With r²SCAN+rVV10, we obtain for OH on the clean diamond(100)-(2×1) surface with symmetric dimers (coverage 0.99 × 10¹⁴ cm⁻², molecular state) a minimum O-C distance between adsorbate O and surface C of 1.40 Å and a largest O-H bond length change, adsorbed minus free molecule of -0.007 Å.